| Crystal | Case | Functional | Workfunction [eV] |
|---|---|---|---|
| TiSi | (100)-oriented slab, ~7 Å thick, outermost Ti replaced by Zr | GGA-PBEsol | 3.6 |